Computed values

1. Cd3HgS3Se (space group P3m1): PBE formation enthalpy -0.51 eV atom⁻¹
2. LuAsO4 (space group I41/amd): PBEsol formation enthalpy -2.50 eV atom⁻¹
3. trigonal Mn2NiSSe2 (space group P3m1, No. 156): LDA (remark: doubtful: it includes the strain energy of another functional's geometry) formation enthalpy -0.19 eV atom⁻¹
4. tetragonal niobium nickel silicide (NbNiSi2) (space group I-4m2, No. 119): PET-OMat-S (machine-learned potential) formation enthalpy -0.37 eV atom⁻¹
5. HfCrN2 (space group P-6m2): PBEsol formation enthalpy -0.93 eV atom⁻¹
6. tetragonal ordered Sr0.5Ca0.5SnO3 (space group I-42m, No. 121): SevenNet-l3i5 (machine-learned potential) formation enthalpy -2.19 eV atom⁻¹
7. monoclinic tin rhenium telluride (SnReTe4) (space group P2/m, No. 10): r2SCAN (remark: doubtful: it includes the strain energy of another functional's geometry) formation enthalpy 0.01 eV atom⁻¹
8. hexagonal erbium cobalt nickel boride (Er3Co5Ni6B4) (space group P6/mmm, No. 191): PBE formation enthalpy -0.46 eV atom⁻¹